Simulation summary

r2SCAN+rVV10 predicts that the 121Sb Mössbauer spectrum of BiSbAs (space group C2/m) has an isomer shift against InSb (Sb) of -2.34 mm/s, a quadrupole coupling (Sb) of -2.78 mm/s, a field gradient Vzz (Sb) of 6.33 ×10²¹ V/m² and a field gradient's asymmetry (Sb) of 0.95.
r2SCAN predicts that the 121Sb Mössbauer spectrum of PdFe2Nb8Sb4 (space group I-42m) has an isomer shift against InSb (Sb) of 2.26 mm/s, a quadrupole coupling (Sb) of -2.16 mm/s, a field gradient Vzz (Sb) of 4.93 ×10²¹ V/m² and a field gradient's asymmetry (Sb) of 0.19.
r2SCAN gives the 121Sb Mössbauer spectrum of Cs2Sb2B2O7 (space group P-3m1) an isomer shift against InSb (Sb) of -1.06 mm/s, a quadrupole coupling (Sb) of 13.64 mm/s, a field gradient Vzz (Sb) of -31.1 ×10²¹ V/m² and a field gradient's asymmetry (Sb) of 0.00.
r2SCAN+rVV10 predicts that the 121Sb Mössbauer spectrum of Bi3Sc6Sb2Te (space group C2/m) has an isomer shift against InSb (Sb) of 1.46 mm/s, a quadrupole coupling (Sb) of 0.20 mm/s, a field gradient Vzz (Sb) of -0.47 ×10²¹ V/m² and a field gradient's asymmetry (Sb) of 0.29.
r2SCAN gives the 121Sb Mössbauer spectrum of Al2Y5Sb (space group I4/mcm) an isomer shift against InSb (Sb) of 1.73 mm/s, a quadrupole coupling (Sb) of -0.63 mm/s, a field gradient Vzz (Sb) of 1.43 ×10²¹ V/m² and a field gradient's asymmetry (Sb) of 0.00.
r2SCAN+rVV10 gives the 121Sb Mössbauer spectrum of RbSbSeS (space group P-1) an isomer shift against InSb (Sb) of -4.01 mm/s, a quadrupole coupling (Sb) of 10.46 mm/s, a field gradient Vzz (Sb) of -23.9 ×10²¹ V/m² and a field gradient's asymmetry (Sb) of 0.73.
r2SCAN gives the 121Sb Mössbauer spectrum of SbP3O9 (space group Cc) an isomer shift against InSb (Sb) of -9.01 mm/s, a quadrupole coupling (Sb) of 9.36 mm/s, a field gradient Vzz (Sb) of -21.3 ×10²¹ V/m² and a field gradient's asymmetry (Sb) of 0.12.
r2SCAN gives the 121Sb Mössbauer spectrum of CoSbTe (space group P2/m) an isomer shift against InSb (Sb) of -0.40 mm/s, a quadrupole coupling (Sb) of 3.70 mm/s, a field gradient Vzz (Sb) of 8.44 ×10²¹ V/m² and a field gradient's asymmetry (Sb) of 0.98.
r2SCAN predicts that the 121Sb Mössbauer spectrum of VHf5Sb2 (space group I4/mcm) has an isomer shift against InSb (Sb) of 2.10 mm/s, a quadrupole coupling (Sb) of -6.54 mm/s, a field gradient Vzz (Sb) of 14.9 ×10²¹ V/m² and a field gradient's asymmetry (Sb) of 0.81.
r2SCAN gives the 121Sb Mössbauer spectrum of Ti8Ge2Sb (space group C2/m) an isomer shift against InSb (Sb) of 2.80 mm/s, a quadrupole coupling (Sb) of 3.16 mm/s, a field gradient Vzz (Sb) of -7.21 ×10²¹ V/m² and a field gradient's asymmetry (Sb) of 0.26.
r2SCAN gives the 121Sb Mössbauer spectrum of Cs3BiSb2O6 (space group P-3m1) an isomer shift against InSb (Sb) of 0.13 mm/s, a quadrupole coupling (Sb) of 11.55 mm/s, a field gradient Vzz (Sb) of -26.3 ×10²¹ V/m² and a field gradient's asymmetry (Sb) of 0.00.
r2SCAN predicts that the 121Sb Mössbauer spectrum of In2Pd3Sb (space group Cmcm) has an isomer shift against InSb (Sb) of 0.30 mm/s, a quadrupole coupling (Sb) of 1.85 mm/s, a field gradient Vzz (Sb) of -4.21 ×10²¹ V/m² and a field gradient's asymmetry (Sb) of 0.51.
r2SCAN predicts that the 121Sb Mössbauer spectrum of NiCu2SbS4 (space group I-42m) has an isomer shift against InSb (Sb) of -3.34 mm/s, a quadrupole coupling (Sb) of 0.87 mm/s, a field gradient Vzz (Sb) of -1.98 ×10²¹ V/m² and a field gradient's asymmetry (Sb) of 0.12.
r2SCAN predicts that the 121Sb Mössbauer spectrum of Cu2La5Sb (space group I4/mcm) has an isomer shift against InSb (Sb) of 1.38 mm/s, a quadrupole coupling (Sb) of 3.84 mm/s, a field gradient Vzz (Sb) of -8.76 ×10²¹ V/m² and a field gradient's asymmetry (Sb) of 0.00.
r2SCAN gives the 121Sb Mössbauer spectrum of CuZr6Sb2 (space group P-62m) an isomer shift against InSb (Sb) of 2.14 mm/s, a quadrupole coupling (Sb) of -1.34 mm/s, a field gradient Vzz (Sb) of 3.05 ×10²¹ V/m² and a field gradient's asymmetry (Sb) of 0.00.
r2SCAN+rVV10 gives the 121Sb Mössbauer spectrum of SbBr3 (space group Pnma) an isomer shift against InSb (Sb) of -6.02 mm/s, a quadrupole coupling (Sb) of 8.98 mm/s, a field gradient Vzz (Sb) of -20.5 ×10²¹ V/m² and a field gradient's asymmetry (Sb) of 0.21.